Formula & System & Functional & Remark & Desorption energy of the gaseous product [eV] \\
\hline
α-cristobalite SiO2(101) with 4.9 single silanols per nm² & etch step (*NH)Si(CH3)3 + H2O(g) → *NH2 + Si(CH3)3(OH)(g) (H2O breaking the last Si-N back bond), 1.63 nm² cell & HSE06-D3(BJ)//r2SCAN+rVV10 with a ωB97M-V cluster correction & not checked against measurements; a better way to the gas may need less & 0.67 \\